Calculated properties

Calculations on a neutral Sc vacancy (V$_{Sc}$) in Ga$_3$NiSc$_3$Si$_2$ [P31m] (27-atom cell, from the pure elements) with r2SCAN yield an E$_{form}$ of 2.65 eV.
Calculations on a neutral Sb vacancy (V$_{Sb}$) in AgBa$_2$O$_6$Sb [I4/m] (50-atom cell, from the pure elements) with optB88-vdW (remark: doubtful: it includes the strain energy of another functional's geometry) yield an E$_{form}$ of 9.53 eV.
With HSE06, we obtain for a neutral Fe interstitial in CaFeOSe [Pnma] (32-atom cell, from the pure elements) (remark: doubtful: it includes the strain energy of another functional's geometry) an E$_{form}$ of 5.10 eV.
Calculations on neutral interstitial H (H$_{i}$) in La$_2$LuO$_9$Y$_3$ [P3m1] (45-atom cell, from the pure elements) with r2SCAN yield an E$_{form}$ of 2.21 eV.
Calculations on a neutral S vacancy (site 2 of 3) in Zr2TiS6 [P-3m1] (36-atom cell, from the pure elements) with rVV10 yield an E$_{form}$ of 3.68 eV.
Calculations on a neutral Si vacancy (V$_{Si}$) in Ir$_2$Si$_2$Sr [I4/mmm] (45-atom cell, from the pure elements) with r2SCAN yield an E$_{form}$ of 3.39 eV.
Calculations on a neutral In interstitial in HfZr6In [P4/mmm] (32-atom cell, from the pure elements) with PBEsol yield an E$_{form}$ of 2.45 eV.
Calculations on a neutral La vacancy in LaAg2O4 [I41/a] (28-atom cell, from the pure elements) with PBEsol yield an E$_{form}$ of 10.06 eV.
Calculations on a neutral Rb vacancy (V$_{Rb}$) (5-fold site) in HO$_2$RbS [C2/m] (40-atom cell, from the pure elements) with r²SCAN+rVV10 yield an E$_{form}$ of 4.54 eV.
With PET-MAD-S 1.6 (machine-learned potential), we obtain for a neutral Te vacancy (site 3 of 4) in Pb7Se3Te4 [P1] (42-atom cell, from the pure elements) an E$_{form}$ of 2.44 eV.
With HSE06, we obtain for a neutral S-on-Se antisite defect (S$_{Se}$) in Cd$_2$SSe [Pmmn] (32-atom cell, from the pure elements) an E$_{form}$ of -0.06 eV.
With PBEsol, we obtain for a neutral Te vacancy (site 2 of 4) in monoclinic Cd₆SSeTe₄ [Cm] (pure-element reservoirs, 24-atom supercell) an E$_{form}$ of 2.58 eV.
Calculations on a neutral Sn vacancy (next to 4 Ge) in SnGe4Si [P1] (24-atom cell, from the pure elements) with HSE06 (remark: doubtful: it includes the strain energy of another functional's geometry) yield an E$_{form}$ of 2.68 eV.
With HSE06, we obtain for a neutral Sr self-interstitial (Sr$_{i}$) in CuGeSr [P6$_3$/mmc] (24-atom cell, from the pure elements) (remark: doubtful: it includes the strain energy of another functional's geometry) an E$_{form}$ of 3.03 eV.
With SevenNet-l3i5 (machine-learned potential), we obtain for a neutral B vacancy (V$_{B}$) (site 7 of 7) in AsB$_7$P$_4$Sb$_2$ [Cm] (42-atom cell, from the pure elements) an E$_{form}$ of 0.86 eV.
Calculations on a neutral Ca-on-La antisite defect (Ca$_{La}$) in AlCa$_2$LaN [P4/mmm] (30-atom cell, from the pure elements) with HSE06 (remark: doubtful: it includes the strain energy of another functional's geometry) yield an E$_{form}$ of 0.72 eV.
With PBEsol, we obtain for a neutral Cu vacancy (V$_{Cu}$) (site 2 of 3) in Cu$_5$Pd$_3$ [Cmmm] (32-atom cell, Cu-rich) an E$_{form}$ of 1.42 eV.
With r²SCAN+SOC, we obtain for a neutral Ge vacancy (site 4 of 6) in Sn3Ge7Si2 [C2] (36-atom cell, from the pure elements) (remark: doubtful: it includes the strain energy of another functional's geometry) an E$_{form}$ of 1.17 eV.
Calculations on a neutral H interstitial in Ga4P3As [Cc] (32-atom cell, from the pure elements) with HSE06 (remark: doubtful: it includes the strain energy of another functional's geometry) yield an E$_{form}$ of 2.33 eV.
Calculations on a neutral Mg vacancy (V$_{Mg}$) in MgO$_2$Zn [Pmc2$_1$] (32-atom cell, from the pure elements) with PBEsol yield an E$_{form}$ of 8.38 eV.
With HSE06, we obtain for a neutral Sc self-interstitial (Sc$_{i}$) in BaIrO$_6$Sc [P312] (27-atom cell, from the pure elements) (remark: doubtful: it includes the strain energy of another functional's geometry) an E$_{form}$ of -11.18 eV.
With r2SCAN, we obtain for a neutral Ga vacancy (V$_{Ga}$) (10-fold site) in Fe$_6$Ga$_6$Mn [Immm] (26-atom cell, from the pure elements) an E$_{form}$ of 1.52 eV.
Calculations on a neutral Nb vacancy (V$_{Nb}$) (next to 12 Co, 1 Nb and 3 Ta) in Co$_8$Nb$_2$TaW [P3m1] (36-atom cell, from the pure elements) with r2SCAN (remark: doubtful: the cells may be in different spin or electronic states, so their differences needn't come from the stated change) yield an E$_{form}$ of -0.89 eV.
Calculations on a neutral Pd vacancy (V$_{Pd}$) in BaIn$_2$PdPt [P4/nmm] (30-atom cell, from the pure elements) with rev-vdW-DF2 (remark: doubtful: it includes the strain energy of another functional's geometry) yield an E$_{form}$ of 0.81 eV.
Calculations on a neutral Co-on-Ta antisite defect (Co$_{Ta}$) in B$_4$Co$_2$Ta [Immm] (35-atom cell, from the pure elements) with r2SCAN (remark: doubtful) yield an E$_{form}$ of 3.04 eV.
Calculations on a neutral Y vacancy in SrCa2YSe4 [P2/m] (32-atom cell, from the pure elements) with r2SCAN yield an E$_{form}$ of 1.12 eV.
With HSE06, we obtain for a neutral P-on-As antisite defect (P$_{As}$) (site 2 of 3) in Al$_5$As$_3$GaP$_3$ [Pm] (24-atom cell, from the pure elements) (remark: doubtful: it includes the strain energy of another functional's geometry) an E$_{form}$ of -0.19 eV.
With PET-MAD-S 1.6 (machine-learned potential), we obtain for a neutral Ge-on-Sn antisite defect (Ge$_{Sn}$) in Ge$_3$Sn [R$\bar{3}$m] (32-atom cell, Ge-rich) an E$_{form}$ of 0.13 eV.
Calculations on a neutral O self-interstitial (O$_{i}$) in K$_3$NiO$_2$ [P4$_2$/mnm] (24-atom cell, from the pure elements) with r²SCAN+rVV10 (remark: doubtful: it includes the strain energy of another functional's geometry) yield an E$_{form}$ of -2.23 eV.
With HSE06, we obtain for a neutral Si-on-Pt antisite defect (Si$_{Pt}$) in Ni$_3$PtSi$_4$Zr$_2$ [P$\bar{4}$m2] (40-atom cell, from the pure elements) (remark: doubtful: it includes the strain energy of another functional's geometry) an E$_{form}$ of 1.93 eV.
Calculations on a neutral Ca vacancy (8-fold site) in Ca2AlGeAs [P-1] (30-atom cell, from the pure elements) with PBEsol yield an E$_{form}$ of 3.17 eV.
With BEEF-vdW, we obtain for a neutral In-on-P antisite defect (In$_{P}$) (site 2 of 3) in In$_2$PSb [P3m1] (36-atom cell, from the pure elements) (remark: doubtful: it includes the strain energy of another functional's geometry) an E$_{form}$ of 1.98 eV.